Simulation summary

surface reaction Ru(CO)2_ads → Ru(CO)_ads + CO_ads over Ru(0001) by harmonic transition-state theory on rev-vdW-DF2 (remark: this method missed its lab check on barriers) -> log10(k_f/s⁻¹) at 200 °C 9.1, log10(k_f/s⁻¹) at 300 °C 9.9, log10(k_f/s⁻¹) at 400 °C 10.5, base-10 logarithm of the per-site reverse rate constant in s⁻¹ at 300 °C and unit coverages 10.4